Calculated properties

| Compound | Space group | System | Functional | Remark | Result |
|---|---|---|---|---|---|
| Y₄AsP₂ | P2₁/m | neutral P monovacancy, pure-element reservoirs, 28-atom supercell | HSE06 | doubtful: it includes the strain energy of another functional's geometry | E_form 4.20 eV |
| Pb₃SeTe₂ | Immm | (001) surface, 6.7 Å thick film | r²SCAN | - | mean nearest-neighbour (NN) spacing 3.103 Å; z_max − z_min of the slab's atomic positions 4.545 Å; minimum atomic pair distance r_min 2.997 Å |